Q: What does PBEsol give for the band of the bend of SiH bonded to three Si (mixed with the bend of SiH bonded to Ge and two Si; 4 modes per cell) at the reacting site after the step Cl* + H* → HCl(g) (at two bonded surface atoms (Si-Cl and Ge-H)) on otherwise H-saturated Si(110) surface (in-plane cell area of 1.3 nm²) (remark: the product may have lower forms)?
A: The harmonic wavenumber (intensity-weighted mean) is 588 cm-1.